| formula | space group | system | theory | remark | result |
|---|---|---|---|---|---|
| GeNaP | P6$_3$mc | - | r²SCAN+rVV10 | - | total magnetic moment per atom 0.00 μB per atom |
| P$_4$Si$_3$ | Pmn2$_1$ | - | LAK | - | volume 19.9 Å³ per atom |
| orthorhombic Co5 Eu1 P3 | Cmcm, no. 63 | (001)-oriented surface | PET-MAD, on structures that it relaxed and DFT didn't | on (001), next to Co and Eu | dissociative adsorption barrier of gas-phase N$_2$ (MLIP, on MLIP-relaxed structures) 1.18 eV; activation energy for N$_2$* dissociation (ML potential energies and geometries) 2.24 eV; transition-state energy E$_{TS}$ for dissociative adsorption of N$_2$ (ML force field for both relaxation and energies) 1.18 eV |
| Ca$_3$O$_{12}$Ti$_5$ | R$\bar{3}$c | - | r²SCAN+U | the magnetic order is undecided | total magnetic moment per atom 0.00 μB per atom |
| KLiBa2Th4CO3F12 | Cmmm | - | r²SCAN+rVV10 | - | total magnetic moment per atom 0.00 μB per atom |
| Cl$_5$RbZr$_4$ | P2$_1$/m | - | r²SCAN+rVV10 | - | total magnetic moment per atom 0.00 μB per atom |
| Ag$_8$Al$_6$F$_{32}$InMo | P$\bar{1}$ | - | HSE06 | - | computed energy gap 2.48 eV |
| Ni$_6$SnTe$_2$ | I4mm | - | PBEsol | - | shear modulus 53 GPa; elastic modulus 141 GPa |
| F$_5$ISc$_2$ | P4/mbm | - | r2SCAN | - | electronic contribution to the dielectric constant from r2SCAN 2.54 |
| (11$\bar{2}$2)-oriented Ba$_2$CSb$_3$Th$_3$ surface | P6$_3$/mcm | - | r2SCAN | - | work function Φ 2.63 eV |
| (102)-oriented LaMnSi surface | Pnma | - | r2SCAN | - | specific surface energy 1.07 J/m2 |
| (10$\bar{1}$3)-oriented CoFe$_5$Sc$_3$ surface | P$\bar{3}$m1 | - | r2SCAN | - | specific surface energy 2.24 J/m2 |
| CsN$_4$Ni$_{20}$ | Cmmm | - | r2SCAN | - | formation energy per atom 0.07 eV/atom |
| Ge$_2$NTi$_2$ | P6$_3$/mmc | $\mathrm{Va_{Ge}}$[0] defect | PBEsol | - | net moment change per monovacancy (ΔM$_{vac}$) 0.00 μ_B |
| AuC$_{12}$F$_{23}$ | P1 | - | rev-vdW-DF2 | - | total magnetic moment per atom 0.00 μB per atom |
| (20$\bar{2}$1)-oriented C14 Co$_3$SiW$_2$ surface | - | without spin polarization | PBEsol | - | specific surface energy 3.27 J/m2 |
| Pd5Pb3 | Pmmn | - | r2SCAN | - | bulk modulus 114 GPa |
| Ru$_3$W | P6$_3$/mmc | - | r2SCAN | - | shear modulus 173 GPa; elastic modulus 443 GPa |
| Al$_7$In$_5$S$_{18}$ | P1 | $\mathrm{Be_{Al}}$ defect | the study of a defect (r²SCAN, along one configuration coordinate) | - | width of the acceptor-related luminescence band at room temperature 0.52 eV; defect Huang-Rhys factor S 19.2 |
| CuO$_6$RuTi | Pna2$_1$ | - | r2SCAN | - | bulk modulus 189 GPa |
| NiAs2O6 | P-31m | - | r²SCAN+U | - | shear modulus 96 GPa; elastic modulus 244 GPa |
| Bi$_2$Se$_9$Sr$_9$Y$_2$ | C2/m | - | HSE06 | - | computed direct gap E$_g$^dir 1.68 eV; computed E$_g$ (with SOC) 1.16 eV |
| Al$_2$BiTe$_4$ | P$\bar{4}$n2 | - | r²SCAN+rVV10 | - | total magnetic moment per atom 0.00 μB per atom |
| (0001)-oriented P$_3$Ti$_2$ surface | P6$_3$/mmc | slab: large | the study of adsorption in BEEF-vdW (on RPBE's structures) | - | σ(E$_{ads}$) of CO from the BEEF-vdW ensemble 0.18 eV |
| GdNaOs$_3$Si$_3$ | P4/nmm | - | r2SCAN | - | D$_{calc}$ 9.73 g/cm^3; cohesive energy 5.98 eV/atom; total DOS at the Fermi energy 0.286 per eV per atom |
| Ir$_2$NaSi$_2$ | P4/nmm | - | r2SCAN | - | D$_{calc}$ 9.51 g/cm^3; decomposition energy (negative if stable) 33 meV atom⁻¹; cohesive energy 5.56 eV/atom; total DOS at the Fermi energy 0.31 per eV per atom |
| InSbSe$_2$ | R$\bar{3}$m | - | r²SCAN+rVV10 | - | D$_{calc}$ 6.15 g/cm^3; decomposition energy (negative if stable) 162 meV atom⁻¹; cohesive energy 3.04 eV/atom; total DOS at the Fermi energy 0.04 per eV per atom |
| (011)-oriented La$_8$MoO$_{32}$PdTa$_6$ surface | P1 | - | r2SCAN | may be polar | specific surface energy 1.19 J/m2 |
| Al$_4$CdLi$_2$Te$_8$ | C2 | start: r²SCAN | G0W0 from r²SCAN | - | lowest direct QP gap from one-shot GW starting from r2SCAN 2.91 eV; E$_g$,dir − E$_g$ (G0W0 on r2SCAN) 0.00 eV |
| Ni2Pt8Cu3Zn2Al | P4/mmm | (101) surface | r2SCAN | on the NiPt4CuZnAl side of (101), O next to Al and Cu, H to Pt | E$_{FS}$(H$_2$O dissociation, adjacent fragments, r²SCAN) -0.85 eV |
| Gd8Ti4O19 | P-1 | - | r2SCAN | - | bulk modulus 136 GPa |
| Ni2ZnGa | P21 | - | r2SCAN | - | formation energy per atom -0.26 eV/atom |